1. MgZnO2 (space group R3m), +0.8% biaxial strain in the (0001) plane: DFT-PBE strain energy per atom 1.239 meV per atom, mean in-plane stress σ∥ (positive = tensile) 1.972 GPa
2. SiSn (space group C2/c), +0.5% biaxial strain in the (001) plane: DFT-PBE strain energy per atom 0.416 meV per atom, mean in-plane stress σ∥ (positive = tensile) 0.484 GPa